Simulation summary

compound	symmetry	functional	remark	formation energy [eV/atom]
gallium indium antimonide (GaInSb2)	P3m1, trigonal	PBEsol	-	-0.07
hafnium aluminum carbide (HfAlC2)	P4/mmm, tetragonal	PBE	-	-0.10
Ni-Cu compound Ni3Cu5	P2/m, monoclinic	PBE	-	0.03
In3GaO6	R32	WC	doubtful: it includes the strain energy of another functional's geometry	-1.67
HfMoS3Te	P3m1	PBE+D3(BJ)	-	-0.94
Gd-Cu-Zn compound GdCuZn	Imm2, orthorhombic	PBE	-	-0.31
InBNAs	P3m1, trigonal	PET-OMat-S (machine-learned potential)	doubtful: it includes the strain energy of another functional's geometry	0.41
molybdenum iron iridium boride (MoFeIr2B2)	Pmn2_1, orthorhombic	PW91	doubtful: it includes the strain energy of another functional's geometry	-0.22